DFT results

SrAg$_{0.5}$Cu$_{0.5}$As (P6$_3$/mmc), disordered solid solution by DFT-r2SCAN => volume 23.7 Å³/atom
Ba4Mg(CN2)4F2 (P21/c), (001) surface, ending in BaN2 over C, from the bulk band edges by DFT-r2SCAN => electron affinity 0.25 eV
Ba2BiInSe5 (Cmc21), (100) surface, ending in Ba2BiInSe5 over Ba2BiInSe5 by r2SCAN+rVV10 => surface energy 0.74 J/m2
(001) orthorhombic La$_4$NiSi$_3$ surface (Pmm2), terminated by La over Si, Si, La and La and, on the other side, terminated by La over Si and Ni by DFT-r2SCAN => mean surface energy 0.61 J/m², mean tensile surface stress averaged over directions 1.3 N/m
orthorhombic Mg$_2$OSe (Pmmn), F on the Se site (F$_\text{Se}$) by r2SCAN with HSE06 band edges => zero phonon line (hole capture at charge 0) 3.00 eV, relaxation energy (hole capture at charge 0) 1.15 eV, emission peak if radiative (hole capture at charge 0) 1.86 eV, emission width at 300 K (hole capture at charge 0) 0.62 eV
tetragonal Hf$_3$ZrO$_8$ (I$\bar{4}$2m), Nb on the Zr site (Nb$_\text{Zr}$) by r2SCAN with HSE06 band edges => emission width at 300 K (hole capture at charge 0) 0.66 eV
triclinic BiNbO$_4$ (bismuth orthoniobate) (P$\bar{1}$), Pb on the Bi site (Pb$_\text{Bi}$), 2i position, fractional coordinates 0.27, 0.12, 0.63 by r2SCAN with HSE06 band edges => zero phonon line (electron capture at charge 0) 3.05 eV, relaxation energy (electron capture at charge 0) 0.75 eV, mean phonon energy (electron capture at charge 0) 57 meV, lower bound on the Huang Rhys factor (electron capture at charge 0) 13.1, classical barrier to nonradiative capture (electron capture at charge 0) 1.76 eV, emission peak if radiative (electron capture at charge 0) 2.30 eV
orthorhombic Mg$_3$(BO$_3$)$_2$ (trimagnesium diborate) (Pnnm), F on the O site (F$_\text{O}$), lattice site 8h, frac. coords 0.2 0.7 0.36, in the growth limit where the defect forms most readily by r2SCAN with HSE06 band edges => formation energy with Fermi level in mid gap 1.24 eV
monoclinic wolframite scandium orthoniobate, vacant O site (Va$_\text{O}$), 4g (0.28, 0.39, 0.06) by r2SCAN with HSE06 band edges (remark: further charges may be stable) => unpaired electrons (charge +2) 0.00, unpaired electrons (charge +1) 1, unpaired electrons (charge 0) 0.00
tetragonal SrV$_4$O$_9$ (P4/n) by r2SCAN+U => energy of formation -2.65 eV/atom
BaS3 (P-421m), N on S's site, site 4e at 0.18 0.68 0.48 by r2SCAN+rVV10 with HSE06 band edges => transition level above valence band (+1/0) 0.49 eV, transition level below conduction band (+1/0) 1.98 eV, transition level above valence band (0/-1) 1.74 eV, transition level below conduction band (0/-1) 0.74 eV
BiCuOSe (P4/nmm), Ni on Cu's site by r2SCAN with HSE06 band edges => zero phonon line (hole capture at charge 0) 0.88 eV, relaxation energy (hole capture at charge 0) 0.53 eV, mean phonon energy (hole capture at charge 0) 7 meV, lower bound on the Huang Rhys factor (hole capture at charge 0) 79.0, classical barrier to nonradiative capture (hole capture at charge 0) 0.06 eV